Computed values

Task: estimate the PBEsol ΔSCF on r2SCAN+rVV10 geometries result for a C atom (in a molecule with no bond to the surface; bonded to 2 H and 2 C; C-C 1.48 to 1.52 Å) of intact adsorbed butanal on amorphous SiO2 with 4.1 OH per nm² (coverage 0.69 per nm²) (remark: not checked against measurements; one small patch, and a learned potential made the glass; the surface is metastable, as it has a lower form; at best metastable, as a reacted form is lower).
Answer: core-level C 1s binding-energy shift (relative to C bonded to 2 H and 2 C in gaseous butanal, 1.50 and 1.52 Å from its heavy neighbours) -0.31 eV